Calculated properties

Crystal	Symmetry	System	Theory	Remark	Surface energy [J/m²]
Hf3TiGe7TcF32	Cm, no. 8	(010) facet	r2SCAN+rVV10	-	0.44
Ba9Pd6O2 (barium palladium oxide)	R3, no. 146	(11-20) facet	r2SCAN	-	0.53
HfTcSi2 (hafnium technetium silicide)	Pbam, no. 55	(110) facet	r2SCAN	-	1.91
Ir2CuGa3	C2	(110) surface	r2SCAN	-	1.41
ReCo8 intermetallic	I4/mmm, no. 139	(100) facet	r2SCAN	-	2.63
BaSrI4 (barium strontium iodide)	P2_12_12_1, no. 19	(201) facet	r2SCAN+rVV10	-	0.31
CsSm2CuSe4 (cesium samarium copper selenide)	Cmcm, no. 63	(110) facet	r2SCAN+rVV10	-	0.60
Hf8O15	P1	(010) surface	r2SCAN	may be polar	1.48